DFT results

Compound, Space group, Case, Functional, Remark, Result, experiment
Li2TlGaTe4, I-4, -2% uniaxial strain along [001], r2SCAN meta-GGA, -, average transverse strain 0.854 %, -
ordered In0.5Ga1.5AsN, "Pm, #6", -, PET-OMAD-S (machine-learned potential), -, VRH shear modulus G 39.73 GPa; Young's modulus (Voigt–Reuss–Hill average) 104.6 GPa; largest normal-mode wavenumber at the simulation cell's Brillouin-zone center 535.1 cm-1; mixing energy relative to InGa3As4 and InGa3N4 in the Pm structure 199.4 meV/atom; ν (Hill average) 0.316; empirically estimated Vickers hardness 5.999 GPa, -
Cu6In2N, "Fm-3m, #225", on the lattice of Ni6In2N, HISS, -, electronic density of states near the Fermi level (within about 0.2 eV) 0.333 states/eV per atom, -
Y2Cu2Sn, "Cmmm, #65", -, WC, doubtful: it includes the strain energy of another functional's geometry, formation energy per atom -0.53 eV atom⁻¹, -
ordered Sn1.25Si0.75Pb, "P3m1, #156", -, r2SCAN meta-GGA, -, mass per unit volume 6.304 g/cm^3; average nearest-neighbour interatomic distance 2.718 angstrom; a 4.510 angstrom; c-axis length 22.53 angstrom; average distance from the Pb site to its 4 nearest neighbors 2.824 angstrom, -
TiPdZnIn, "F-43m, #216", -, r2SCAN meta-GGA, -, electronic density of states near the Fermi level (within about 0.2 eV) 0.501 states/eV per atom; Fermi velocity averaged over the Fermi surface 4.099 10⁵ m/s; intraband plasma frequency ω_p (isotropic average) 4.184 eV; ρ × λ (directional average) 13.69 10⁻¹⁶ Ω m², -
CaAuSi, "Pmma, #51", -, DFT (PBEsol), -, frequency of the lowest Γ-point optical mode (negative values denote imaginary frequencies) 46.88 cm-1; λ_e-ph 0.322; electron MFP at room temperature 10.39 nm, -
ordered Cd0.8Hg0.2Se0.2Te0.8, "R3m, #160", -, Stillinger-Weber (force field), -, volume per atom 32.6 Å3/atom, -
Sc6Tl2InS3, "C2/m, #12", -, DFT (PBEsol), -, volume per atom 20.3 Å3/atom, -
CsCl-type CoFe, -, -1.2% biaxial strain in the (110) plane, rev-vdW-DF2, -, computed band gap 0.00 eV, "unstrained CoFe (phase not stated): band gap = 0 eV (metallic, no gap)"
Nb4Ni, "Fmmm, #69", at 8 GPa, DFT (PBEsol), -, electronic density of states near the Fermi level (within about 0.2 eV) 0.923 states/eV per atom, -
In2Al4AsPSb4, "Cm, #8", -, HSE06 hybrid DFT, -, computed band gap 0.38 eV, -